Simulation summary

| Formula | Case | Theory | Remark | Electron potential energy in vacuum outside the positive polar surface minus that outside the negative one [eV] |
|---|---|---|---|---|
| free-standing (101) slab of polar orthorhombic (Pca21) ZrO2 with 8 cation layers | polar axis c, with 1 × (O added as a peroxide) on each face per 37 Å² cell | LDA on r2SCAN+rVV10 geometries | not checked against measurements; it may have no barrier to the lower form; only metastable | -2.66 |
| free-standing (101) slab of polar orthorhombic (Pca21) Hf0.5Zr0.5O2 with 8 cation layers | polar axis c, Hf and Zr in alternate planes, with 1 NH3 taken up on each face per 37 Å² cell | r2SCAN on r2SCAN+rVV10 geometries | not checked against measurements; it may have no barrier to the lower form; sensitive to the arrangement of H; only metastable | -1.89 |
| free-standing (001) slab of polar orthorhombic (Pca21) HfO2 with 6 cation layers | polar axis c, 1×2 cell, with 3 × (F⁻ added on the positive face and O replaced by F on the negative face) per 52 Å² cell | PBEsol on r2SCAN+rVV10 geometries | not checked against measurements; it may have no barrier to the lower form; only metastable | -0.15 |